First-principles data

Within PBEsol, W2TiRuIr4 (space group Pmm2) (2 + 2 superlattice) is found to have an average distance between Ti and its 12 nearest neighbours of 2.746 Å.